low-density a-InGaZnO4 model with ρ = 4.75 g·cm⁻³, Zn atom (bonded to 4 O; 2.43 Å from the defect) at interstitial H (charge -1; as a hydroxyl; nearest metals Zn at 2.4 Å, Zn at 2.4 Å, Zn at 2.5 Å, Zn at 2.5 Å and Ga at 2.6 Å) by HSE06 on r2SCAN geometries (remark: such values missed their lab check; a learned potential made the glass; it may ionize in a larger cell; metals trap two of the electrons, and in HSE06 such forms are almost never as stable as charge +1) -> ⁶⁷Zn quadrupolar coupling constant C_Q -21.2 MHz